Computed values

When P21/m V2O5(001) on P-3m1 Ge2Sb2Te5(0001) is calculated with r2SCAN+rVV10 with HSE06 band edges, the ΔEv (V₂O₅ relative to Ge₂Sb₂Te₅) is -2.55 eV and the ΔEc (V₂O₅ relative to Ge₂Sb₂Te₅) is -0.0498 eV.
We ran r2SCAN+rVV10 on fcc Au(111) grown on tetragonal BaS₃(101), fit 2 (remark: this method failed a lab check: work of separation) and found that its work of separation is 0.905 J m-2.